DFT results

ωB97M-V//ωB97X-D3(BJ) run on gas-phase dissociation TiCp(NH2)3⁺ (rearranged) → TiCp(NH2)2⁺ + NH2 (remark: not checked against measurements) finished: dissociation energy at 0 K = 1.75 eV
ωB97M-V//ωB97X-D3(BJ) run on gas-phase fragmentation of the MoO(NH₂)⁻ anion to MoO⁻ and neutral NH₂ (remark: not checked against measurements; a ground state's spin is unsure) finished: dissociation energy at 0 K = 3.77 eV
ωB97M-V//ωB97X-D3(BJ) run on loss of I⁻ from gaseous SnHI₃⁻ to give SnHI₂ (remark: not checked against measurements) finished: dissociation energy at 0 K = 1.74 eV
ωB97M-V//ωB97X-D3(BJ) run on separation of Zn(OH)⁺ into Zn⁺ and OH fragments in vacuum (remark: not checked against measurements) finished: dissociation energy at 0 K = 2.53 eV
ωB97M-V//ωB97X-D3(BJ) run on the gas-phase dissociation RuHCl3⁻ → RuCl3 + H⁻ (remark: not checked against measurements; a ground state's spin is unsure) finished: dissociation energy at 0 K = 5.09 eV
ωB97M-V//ωB97X-D3(BJ) run on gas-phase dissociation ZrCl2(OiPr)⁻ → ZrCl2 + OiPr⁻ (remark: not checked against measurements) finished: dissociation energy at 0 K = 4.56 eV
ωB97M-V//ωB97X-D3(BJ) run on the gas-phase dissociation Mo(NtBu)2H2⁺ → Mo(NtBu)2H + H⁺ (remark: not checked against measurements) finished: dissociation energy at 0 K = 8.27 eV
ωB97M-V//ωB97X-D3(BJ) run on the gas-phase dissociation SiMeF2⁺ → SiF2⁺ + CH3 (remark: not checked against measurements) finished: dissociation energy at 0 K = 4.90 eV
ωB97M-V//ωB97X-D3(BJ) run on gas-phase dissociation SiMe(OMe)⁻ → SiMe⁻ + OCH3 (remark: not checked against measurements; more diffuse functions might bind the anion more; the ion is at best metastable) finished: dissociation energy at 0 K = 4.03 eV
ωB97M-V//ωB97X-D3(BJ) run on H⁻ formation from gas-phase CaH⁻ by Ca atom loss (remark: not checked against measurements) finished: dissociation energy at 0 K = 1.75 eV
ωB97M-V//ωB97X-D3(BJ) run on gas-phase dissociation Zr(NEtMe)2⁻ → Zr(NEtMe)⁻ + NEtMe (remark: not checked against measurements) finished: dissociation energy at 0 K = 3.70 eV
ωB97M-V//ωB97X-D3(BJ) run on gas-phase dissociation MeCpH⁺ → C5H5⁺ (SMILES [C]1=CC=CC1) + CH3, parent molecule: 1-methylcyclopentadiene (remark: not checked against measurements; a ground state's spin is unsure) finished: dissociation energy at 0 K = 5.01 eV
ωB97M-V//ωB97X-D3(BJ) run on gas-phase dissociation InH(NMe2)⁻ → In(NMe2) + H⁻ (remark: not checked against measurements) finished: dissociation energy at 0 K = 2.02 eV
ωB97M-V//ωB97X-D3(BJ) run on the gas-phase dissociation Ga(OEt)3⁻ → Ga(OEt)2⁻ + OEt (remark: not checked against measurements; a structure keeps a stray imaginary mode) finished: dissociation energy at 0 K = 2.13 eV
ωB97M-V//ωB97X-D3(BJ) run on the gas-phase dissociation RuO2(OH)⁺ → RuO(OH) + O⁺ (remark: not checked against measurements; a ground state's spin is unsure) finished: dissociation energy at 0 K = 8.02 eV
ωB97M-V//ωB97X-D3(BJ) run on gas-phase dissociation Hacnac⁺ → CH3NHC(CH)CH3⁺ (rearranged) + CH3CO, parent molecule: 4-methylamino-3-penten-2-one (remark: not checked against measurements) finished: dissociation energy at 0 K = 1.59 eV
ωB97M-V//ωB97X-D3(BJ) run on anion dissociation (AsCl₂⁻ → AsCl⁻ + Cl, gas phase) (remark: not checked against measurements; a ground state's spin is unsure) finished: dissociation energy at 0 K = 3.63 eV
ωB97M-V//ωB97X-D3(BJ) run on the gas-phase dissociation CrS2⁻ → CrS + S⁻ (remark: not checked against measurements; unsure, as CCSD(T) disagrees; the double hybrid and the other functionals disagree; spin-contaminated) finished: dissociation energy at 0 K = 4.30 eV
ωB97M-V//ωB97X-D3(BJ) run on gas-phase dissociation Pt(CO)2(SMe2)⁺ → Pt(CO)2 + Me2S⁺ (remark: not checked against measurements) finished: dissociation energy at 0 K = 2.01 eV
ωB97M-V//ωB97X-D3(BJ) run on dissociation of GeO⁺ into Ge and O⁺ in the gas phase (remark: not checked against measurements; unsure, as CCSD(T) disagrees; an atom's spin-orbit lowering may be too small) finished: dissociation energy at 0 K = 9.71 eV
ωB97M-V//ωB97X-D3(BJ) run on the gas-phase dissociation SiCl2(OH)⁻ → SiCl2 + OH⁻ (remark: not checked against measurements) finished: dissociation energy at 0 K = 4.37 eV
ωB97M-V//ωB97X-D3(BJ) run on gas-phase dissociation RuMeF⁻ → RuMe⁻ + F (remark: not checked against measurements; a structure keeps a stray imaginary mode; spin-contaminated) finished: dissociation energy at 0 K = 5.71 eV
ωB97M-V//ωB97X-D3(BJ) run on anion dissociation (PCl₂Br⁻ → PCl₂⁻ + Br, gas phase) (remark: not checked against measurements) finished: dissociation energy at 0 K = 2.39 eV
ωB97M-V//ωB97X-D3(BJ) run on gas-phase fragmentation [RhHCl]⁺ (rearranged structure) → Cl⁺ + RhH (remark: not checked against measurements) finished: dissociation energy at 0 K = 8.33 eV
ωB97M-V//ωB97X-D3(BJ) run on gas-phase dissociation GaH3(SMe2)⁻ (in loosely held pieces) → GaH2(SMe2)⁻ (as loosely held pieces) + H (remark: not checked against measurements; the ion is at best metastable; a dipole-bound anion wouldn't show in this basis) finished: dissociation energy at 0 K = 2.43 eV
ωB97M-V//ωB97X-D3(BJ) run on gas-phase dissociation C6F5⁻ → C6F4 (SMILES Fc1c#cc(F)c(F)c1F) + F⁻, parent molecule: pentafluorophenyl radical (remark: not checked against measurements) finished: dissociation energy at 0 K = 3.81 eV
ωB97M-V//ωB97X-D3(BJ) run on gas-phase dissociation InCl(NMe2)⁺ (in loosely held pieces) → InCl + NMe2⁺ (remark: not checked against measurements; a ground state's spin is unsure; the ion is taken intact, though it has a lower isomer) finished: dissociation energy at 0 K = 4.00 eV
ωB97M-V//ωB97X-D3(BJ) run on gas-phase dissociation Rh(acac)(C2H4)2⁺ → Rh(acac)(C2H4) + C2H4⁺, acac: acetylacetonato (remark: not checked against measurements) finished: dissociation energy at 0 K = 4.80 eV
ωB97M-V//ωB97X-D3(BJ) run on gas-phase dissociation SH(OiPr)⁺ → SH⁺ + OiPr (remark: not checked against measurements; the ion is at best metastable) finished: dissociation energy at 0 K = 4.51 eV
ωB97M-V//ωB97X-D3(BJ) run on gas-phase fragmentation of YF₂⁺ to F⁺ and neutral YF (remark: not checked against measurements) finished: dissociation energy at 0 K = 17.23 eV
ωB97M-V//ωB97X-D3(BJ) run on gas-phase dissociation ZrCl3(OCH2CF3)⁺ (rearranged) → ZrCl2(OCH2CF3)⁺ (rearranged) + Cl (remark: not checked against measurements) finished: dissociation energy at 0 K = 1.22 eV
ωB97M-V//ωB97X-D3(BJ) run on gas-phase dissociation SnMe3(SMe)⁺ → SnMe3 + SMe⁺ (remark: not checked against measurements) finished: dissociation energy at 0 K = 4.22 eV